{"formula": "interstitial Cl in amorphous Ga-Zn oxide (Ga:Zn = 2:1)", "case": "at a site where it rests at charge -1 as a chloride ion, with Cl bonded to Zn at 2.25 Å, Ga at 2.55 Å, Fermi level at the conduction band minimum, against ½Cl2", "xc": "HSE06 (relaxed in HSE06)", "remark": "a learned potential made the glass; not checked against measurements; one site in one model; includes a lasting rearrangement of the glass", "formation energy (charge -1) [eV]": -1.23}
{"formula": "HfC", "sg": "Fm-3m", "case": "neutral Hf vacancy", "xc": "PBEsol on r2SCAN geometries", "remark": "not checked against measurements; the vacancy reconstructs", "formation energy (against bulk Hf) [eV]": 9.01}
{"formula": "Zr(CH3O)(MeCp) adsorbed on Al-terminated D023-ZrAl3(110)", "xc": "RPBE//rev-vdW-DF2", "remark": "the same calculation in rev-vdW-DF2 missed its lab check", "formation energy (against Zr(s), CH4(g), H2O(g) and H2(g)) [eV]": 5.41}
{"formula": "adsorbed CHCHCHC on the Al/Cu-terminated (001) facet of the η2 phase of CuAl (lattice parameters a > c > b)", "xc": "RPBE//rev-vdW-DF2", "remark": "the same calculation in rev-vdW-DF2 missed its lab check", "formation energy (against CH4(g) and H2(g)) [eV]": 6.23}
{"formula": "H* on Ni-terminated delta-Ni2Si(100), axes b < a < c, pre-covered by 5.7 CO*/nm²", "case": "surface cell area 1.05 nm²", "xc": "rev-vdW-DF2", "remark": "this method missed its lab check on clean surfaces", "formation energy (against H2(g)) [eV]": -0.16, "change in adsorption energy from the clean surface (positive if weaker) [eV]": 0.11}
{"formula": "V_O in amorphous In-Al-O (In:Al = 2:1 at. ratio)", "case": "averaged over sites, EF = CBM, ½O2 reference", "xc": "HSE06 (relaxed in HSE06)", "remark": "a learned potential made the glass; not checked against measurements", "formation energy (charge +2) [eV]": 3.18}
{"formula": "In_i point defect near the interface of a-HfO2 on a-InGaZn4O7", "case": "0.4 Å into the amorphous HfO2 from interface 1, bonded to 4 O at charge +3, bonded to 3 O at charge +1, Fermi level at the VBM of amorphous InGaZn4O7, against tetragonal In", "xc": "HISS", "remark": "one site in one model; includes a wider rearrangement of the stack; not converged with the cell's size; its depth differs with its charge; a hybrid's energy for a metal is a doubtful reference; not checked against measurements", "formation energy (charge +3) [eV]": -8.77}
{"formula": "oxygen vacancy near the a-La2O3/a-SiO2 interface", "case": "with the Fermi level at the a-La2O3 VBM and O2 molecules as reference state, 5.8 Å into a-SiO2 from interface 2, 2 silicon neighbors", "xc": "r2SCAN meta-GGA", "remark": "one site in one model; includes a wider rearrangement of the stack; not converged with the cell's size; an unsure charge correction; not checked against measurements", "formation energy (charge +2) [eV]": 1.75}
{"formula": "interstitial H near the interface of SiO2 on GaN(1-100)", "case": "2.1 Å into the amorphous SiO2 from interface 1, bonded to 1 O at charge +1, bonded to 1 Ga at charge -1, Fermi level at the VBM of GaN, against H2 molecules", "xc": "HSE06 hybrid DFT", "remark": "one site in one model; its depth differs with its charge; not checked against measurements", "formation energy (charge -1) [eV]": 4.53}
{"formula": "HCO adsorbed on Ru(0001) precovered with 1.9 (MeCp) per nm²", "case": "1.59 nm² cell", "xc": "rev-vdW-DF2", "remark": "this method missed its lab check on clean surfaces; an adsorbed state may be short-lived", "formation energy (against CH4(g), H2O(g) and H2(g)) [eV]": 1.05}
{"formula": "NH2 on CH2CHCH2/Rh(211) at a precoverage of 2.8 CH2CHCH2/nm²", "case": "surface cell area 1.07 nm²", "xc": "optB88-vdW//rev-vdW-DF2", "remark": "the same calculation in rev-vdW-DF2 missed its lab check on clean surfaces", "formation energy (against NH3(g) and H2(g)) [eV]": -0.54, "change in adsorption energy from the clean surface (positive if weaker) [eV]": 0.46}
{"formula": "Al(iPr-amd) adsorbed on Al/Cu-terminated θ-CuAl2(101)", "case": "iPr-amd: N,N'-diisopropylacetamidinate", "xc": "r2SCAN+rVV10//rev-vdW-DF2", "remark": "the same calculation in rev-vdW-DF2 missed its lab check", "formation energy (against Al(s), CH4(g), NH3(g) and H2(g)) [eV]": 5.82}
{"formula": "nitrogen vacancy near the interface of silicon (001) with Si2N2O", "case": "2.4 Å into a-Si2N2O from interface 1, 3 Si neighbors, EF = E_VBM(Si), N2 molecule reference", "xc": "HSE06 hybrid DFT", "remark": "one site in one model; the defect moves or rebonds away from this site; not checked against measurements", "formation energy (charge +1) [eV]": 2.43}
{"formula": "interstitial F in amorphous In-Ga-Zn-O with an In:Ga:Zn atomic ratio of 3:1:1", "case": "site where it relaxes to a fluoride ion in the -1 charge state, d(F–In) = 2.17, 2.29, 2.35 Å, EF = EC, μ_F = ½E(F2)", "xc": "HISS", "remark": "a learned potential made the glass; not checked against measurements; one site in one model", "formation energy (charge -1) [eV]": -3.92}
{"formula": "an O vacancy in amorphous SnO2", "case": "mean over sites, Fermi level at the conduction band minimum, against ½O2", "xc": "r2SCAN meta-GGA", "remark": "a learned potential made the glass; not checked against measurements; some of its traps are shallow in r2SCAN, and may ionise in a larger cell; at some sites another trap is over 1 eV lower", "formation energy (charge 0) [eV]": 3.29}
{"formula": "C on Si's site near the interface of SiO2 on 4H-SiC(1-100)", "case": "5.8 Å into the amorphous SiO2 from interface 1, at a site bonded to 4 O, Fermi level at the VBM of 4H-SiC, against graphite and Si", "xc": "r2SCAN meta-GGA", "remark": "one site in one model; includes a wider rearrangement of the stack; not converged with the cell's size; not checked against measurements", "formation energy (charge 0) [eV]": 7.56}
{"formula": "SiHCl2* on NiSi(010) (Ni/Si termination, cell with b < a < c)", "xc": "r2SCAN+rVV10//rev-vdW-DF2", "remark": "the same calculation in rev-vdW-DF2 missed its lab check; some starts fell apart, so it may be short-lived", "formation energy (against HCl(g), SiH4(g) and H2(g)) [eV]": -2.95}
{"formula": "substitutional N on the O site in amorphous Ga-Zn-O (Ga:Zn = 1:1)", "case": "O site, pre-defect bonds to Ga of 1.85/1.86/1.87 Å, EF = EC, vs. ½N2 and ½O2", "xc": "DD-PBE0", "remark": "a learned potential made the glass; not checked against measurements, and a related check on crystals missed; one site in one model", "formation energy (charge +1) [eV]": 6.88, "formation energy (charge -1) [eV]": 3.04}
{"formula": "O_i point defect near the interface of a-HfO2 on a-In3GaZn2O8", "case": "0.5 Å into the amorphous In3GaZn2O8 from interface 2, bonded to 1 Hf + 1 O + 2 Zn at charge 0, bonded to 2 Hf + 1 Zn at charge -2, Fermi level at the VBM of amorphous In3GaZn2O8, against O2 molecules", "xc": "r2SCAN meta-GGA", "remark": "one site in one model; not checked against measurements", "formation energy (charge 0) [eV]": 0.69}
{"formula": "MoF adsorbed on Si-terminated Mo3Si(110) precovered with 14.8 Si per nm²", "case": "1.35 nm² cell", "xc": "rev-vdW-DF2", "remark": "this method missed its lab check on clean surfaces; the surface itself rearranges; the layer has a lower arrangement that the search missed", "formation energy (against Mo(s), HF(g) and H2(g)) [eV]": -0.86, "change in adsorption energy from the clean surface (positive if weaker) [eV]": -0.39}
{"formula": "arsenic vacancy (V_As) in the vicinity of the Al2O3/In0.5Ga0.5As(110) interface", "case": "3.1 Å into the In0.5Ga0.5As from interface 1, the upper (110) face of In0.5Ga0.5As against Al2O3, at a site bonded to 2 Ga + 2 In, Fermi level at the VBM of In0.5Ga0.5As, against grey As", "xc": "r2SCAN meta-GGA", "remark": "one site in one model; includes a wider rearrangement of the stack; not converged with the cell's size; not checked against measurements", "formation energy (charge -1) [eV]": 2.33, "formation energy (charge -2) [eV]": 2.88, "formation energy (charge -3) [eV]": 3.64}
{"formula": "CH3CC on the Al-terminated (10-11) surface of Ni2Al3", "xc": "RPBE//rev-vdW-DF2", "remark": "the same calculation in rev-vdW-DF2 missed its lab check", "formation energy (against CH4(g) and H2(g)) [eV]": 3.86}
{"formula": "arsenic vacancy (V_As) close to the interface of indium-terminated InAs(001) with Al2O3", "case": "8.2 Å into the InAs from interface 2, the lower cation-terminated (001) face of InAs against Al2O3, at a site bonded to 4 In, Fermi level at the VBM of InAs, against grey As", "xc": "HISS", "remark": "one site in one model; a charge may be bound only by the small cell; not checked against measurements", "formation energy (charge -2) [eV]": 5.55}
{"formula": "one water molecule incorporated either molecularly or dissociatively (two OH) in amorphous InGaO of composition In:Ga = 1:5", "case": "at a site beside a void where it rests at charge 0 as two hydroxyls, with O bonded to Ga at 1.92 Å, In at 2.15 Å, and O bonded to Ga at 1.95 Å, In at 2.18 Å, Fermi level at the conduction band minimum, against water vapour", "xc": "HSE06 hybrid DFT", "remark": "a learned potential made the glass; not checked against measurements, and a related check on crystals missed; without dispersion; one site in one model; includes a lasting rearrangement of the glass", "formation energy (charge 0) [eV]": -0.63}
{"formula": "O vacancy near the interface of an amorphous Al2O3 layer on a MoS2 monolayer", "case": "within amorphous Al2O3 at 2.1 Å from interface 1, bonded neighbors of site: 3 Al, EF − EV(monolayer MoS2) = 0, vs. molecular O2", "xc": "r2SCAN+rVV10", "remark": "one site in one model; not converged with the cell's size; not checked against measurements", "formation energy (charge +1) [eV]": 5.18, "formation energy (charge 0) [eV]": 6.60}
{"formula": "H interstitial near the Si3N4–Si(111) interface", "case": "depth 3.1 Å in amorphous Si3N4 measured from interface 2, 2 Si bonds in the +1 charge state, 1 Si bonds in the -1 charge state, EF at VBM(Si), chemical potential from isolated H2", "xc": "HISS", "remark": "one site in one model; its depth differs with its charge; not checked against measurements", "formation energy (charge -1) [eV]": 0.27}
{"formula": "C2H5 on CH2CHCH2/Ir(111) at a precoverage of 2.9 CH2CHCH2/nm²", "case": "surface cell area 1.03 nm²", "xc": "rev-vdW-DF2", "remark": "this method missed its lab check on clean surfaces", "formation energy (against CH4(g) and H2(g)) [eV]": 0.94, "change in adsorption energy from the clean surface (positive if weaker) [eV]": 0.16}
{"formula": "CCCC/RuAl(110) with mixed Al/Ru termination", "xc": "r2SCAN+rVV10//rev-vdW-DF2", "remark": "the same calculation in rev-vdW-DF2 missed its lab check; the slab's lower magnetic state isn't used", "formation energy (against CH4(g) and H2(g)) [eV]": 6.55}
{"formula": "cyclo[CCCHCHCH] adsorbed on Si-terminated PtSi(011) (axes b < a < c) precovered with 12.7 Pt per nm²", "case": "surface cell area 1.58 nm²", "xc": "RPBE//rev-vdW-DF2", "remark": "the same calculation in rev-vdW-DF2 missed its lab check on clean surfaces; the surface itself rearranges; the layer rearranges into a lower form than its reference; the layer is metastable", "formation energy (against CH4(g) and H2(g)) [eV]": 7.98, "change in adsorption energy from the clean surface (positive if weaker) [eV]": 0.90}
{"formula": "CH adsorbed on the Si-terminated TaSi2(10-12) surface precovered with 15.7 Si atoms/nm²", "case": "surface cell area 1.53 nm²", "xc": "rev-vdW-DF2", "remark": "this method missed its lab check on clean surfaces; the surface itself rearranges; the layer rearranges into a higher form than its reference, and a lower one may exist; an adsorbed state may be short-lived; the layer has a lower arrangement that the search missed; the layer is metastable", "formation energy (against CH4(g) and H2(g)) [eV]": 0.62, "change in adsorption energy from the clean surface (positive if weaker) [eV]": -0.09}
{"formula": "adsorbed SiH3SiH2 on CoSi(100) (mixed Co/Si termination, 13.7 Si/nm² preadsorbed)", "case": "surface cell area 1.17 nm²", "xc": "rev-vdW-DF2", "remark": "this method missed its lab check on clean surfaces", "formation energy (against SiH4(g) and H2(g)) [eV]": -0.87, "change in adsorption energy from the clean surface (positive if weaker) [eV]": 1.57}
{"formula": "surface-bound SiFCH3 on (210)-oriented HfSi (silicon termination, axial lengths b < c < a)", "xc": "rev-vdW-DF2", "remark": "this method missed its lab check", "formation energy (against CH4(g), SiH4(g), HF(g) and H2(g)) [eV]": -1.64}